When Sr(OH)Cl in P63mc is calculated with HSE06, the theoretical band gap is 6.59 eV.
We ran r2SCAN on half-Heusler LiCaP and found that its theoretical band gap is 2.24 eV.
When V2Te3 in R-3c, #167 is calculated with r2SCAN+rVV10, the theoretical band gap is 0.00 eV.
When SeI2 in P42/mnm, #136 is calculated with optB86b-vdW, the theoretical band gap is 0.73 eV.